Calculated properties

Crystal; Space group; Functional; Remark; Enthalpy of formation [eV atom⁻¹]
CaNiCoC2; I-4m2; r2SCAN; -; 0.03
Sn3In6Te11Se; Cm; rev-vdW-DF2; -; -0.28
TaC2; P6/mmm; r2SCAN; -; 1.38
Sr2Au4AgSn3; P-4m2; PBEsol; -; -0.54
ZrTaV4; Cm; PBEsol; -; -0.02
C4Cl3CoO4Sn; R3; r²SCAN+rVV10; -; -0.88
ZrTiFe2Ir2Ga2; I222; PBEsol; -; -0.54
InGa2B3As6; P3m1; HSE06; doubtful: it includes the strain energy of another functional's geometry; 0.02
ordered Sn0.5Si2.5N4; I-4; PET-OMAD-S (machine-learned potential); -; -0.88
Au4Sn3Sb; I4/mmm; r2SCAN; -; -0.08
CrRu2Ni9; P4/mmm; HSE06; -; -0.04
MgAg2SnS4; I-42m; MS1; doubtful: it includes the strain energy of another functional's geometry; -0.55